When SrCaSn<sub>2</sub>O<sub>6</sub> in Fm-3m is calculated with MACE-MPA-0 (machine-learned potential) (remark: doubtful: the cell and its end members may not have kept one structure), the mixing enthalpy with respect to Pm-3m CaSnO<sub>3</sub> and Pm-3m SrSnO<sub>3</sub> is 1.607 meV atom⁻¹.